Computed values

compound	space group	system	method	remark	result
Ba-Fe-Al compound BaFe₂Al₉	#191	-	HSE06 hybrid DFT	-	density of states within about 0.4 eV of the Fermi level 0.456 states/eV per atom
hafnium aluminum gallium sulfide (Hf₈Al₃GaS₂)	#1	-	PET-OMAD-S (machine-learned potential)	doubtful: it relaxed to a cell whose proportions differ from the given one's by over 8%	energy of formation -0.71 eV per atom
ZrSbSe (1 0 0)	#71	5.6 Å slab	TASK	doubtful	density of states within about 0.2 eV of the Fermi level 0.402 states/eV per atom
β-RbCrCl₃ (1 0 0)	-	6.0 Å slab	r2SCAN meta-GGA	not the ground state	ionization potential 3.76 eV
Mo3B2	P4/mbm	Nb substituting for Mo (12-fold site), 1 in 18	BEEF-vdW	-	density of states within about 0.4 eV of the Fermi level 0.540 states/eV per atom
PtNi2Al3	Pmmm	Si substituting for Al (next to 6 Al, 6 Ni and 2 Pt), 1 in 12	MACE-MPA-0 (machine-learned potential)	-	substitution energy 0.71 eV
Ba2MgZn3Si4	P-4m2	La substituting for Ba, 1 in 8	GGA-PBEsol	-	density of states within about 0.4 eV of the Fermi level 0.233 states/eV per atom
CuSO4	P21/m	sheet, 1 layer	HSE06+D3(BJ)	not the ground state	electron affinity 5.57 eV
zirconium titanium tin telluride (Zr₂TiSnTe₈)	#10	two-dimensional (2D) nanosheet, 1L nanosheet	HISS	-	density of states within about 0.2 eV of the Fermi level 0.185 states/eV per atom
Ag₂TeS₃ (0 1 0)	#9	5.7 Å slab	HISS+SOC	-	electron affinity 3.35 eV
Ti-Pd compound Ti₂Pd₃	#12	Al_{Pd} defect (next to 7 Pd and 5 Ti), 1-in-18 replacement	r2SCAN meta-GGA	-	density of states within about 0.4 eV of the Fermi level 0.819 states/eV per atom
Hf₃Zr₂SSe₉	#8	-	rVV10	-	lowest optical phonon at the zone centre (negative if imaginary) 30.81 cm⁻¹
Ge₃O₄ (0 1 0)	#55	12.5 Å slab	r²SCAN+rVV10	-	surface energy 0.63 J/m²
lanthanum zinc germanide (La₂ZnGe)	#225	K_{La} defect, 1-in-16 replacement	PET-OMat-S (machine-learned potential)	-	substitution energy 1.56 eV
scandium indium aluminum nitride (Sc₂InAl₃N₆)	#164	B_{Al} defect (site 2 of 2), 1-in-12 replacement	DD-PBE0	-	calculated widest gap near the Fermi level 1.521 eV; calculated gap between filled and empty levels 1.521 eV
In₃Al₂P₃Sb₂	#160	-	GGA-PBEsol	without LO-TO splitting	top optical phonon 414 cm⁻¹